Compound, Case, Theory, Remark, O K-edge XAS peak cross-section (1st of 3 peaks) [Mb], X-ray absorption cross-section σ at the 2nd of 3 O K-edge peaks [Mb], "σ_peak (O K-edge XAS, peak 3 of 3) [Mb]"
low-density a-InGaZnO4 model with ρ = 5.24 g·cm⁻³, "O atom (neighbours Ga at 1.83 Å (which has 4 O), Ga at 1.83 Å (4 O), In at 2.28 Å (6 O)), sample 7, generated by quenching, no defect introduced, smeared by 1 eV, energy axis anchored to the peak position measured for ZnO", r2SCAN with half a core hole, not checked against measurements; a learned potential made the glass, 0.96, 0.91, 0.59